First-principles data

VNi2Pt [P4/mmm, no. 123] by r2SCAN -> volume 12.3 Å³/atom
In4AsP3 [P-43m, no. 215], O_i by r2SCAN+rVV10, against HSE06's band edges -> defect's deepest level, from the nearer band edge 0.01 eV
I-copper tungsten selenide, Va_W^{0} by r2SCAN+rVV10 -> change of the net moment by a vacancy 0.00 μB
YZr4N4 [I4/m, no. 87] by r2SCAN -> volume 14.0 Å³/atom
karrooite (magnesium dititanate) by r2SCAN -> elongation of the equilibrium shape 1.14, flatness of the equilibrium shape 1, share of the equilibrium shape on its main form of face 51 %, mean surface energy of the equilibrium shape 0.894 J/m², formation energy of a 5 nm particle -3.186 eV per atom, sphericity of the equilibrium shape 0.86
CaIn2GeN4 [I-42m, no. 121] by the study of doping limits (r2SCAN, against HSE06's band edges) -> n-type doping limit below the conduction-band bottom -1.25 eV, p-type doping limit above the valence-band top 1.78 eV, higher doping limit 1.78 eV
In2SbP [P-4m2] by r2SCAN+rVV10 -> magnetic moment 0.00 μB/atom
Zr2Ni2Si3 [Cmcm, no. 63], compare: mixture by PBEsol against the same mixture relaxed again -> energy in PBEsol above the mixture of its competing phases 42 meV per atom
Fe3CoAl [R-3m, no. 166], (10-17) face by r2SCAN -> surface energy 2.49 J/m2
Be2Ge2AsP3 [C2, no. 5], (11-1) face by band alignment (HSE06, as a correction to r2SCAN+rVV10) (remark: about 0.3 eV more on a face of like energy) -> margin for making hydrogen at pH 7 by HSE06 -0.13 eV
Ca2LaFe2GaO8 [Pmc2_1, no. 26] by HSE06 -> calculated band gap 3.61 eV
CeCuGe [P6_3/mmc, no. 194], (10-12) face by r2SCAN -> work function 3.32 eV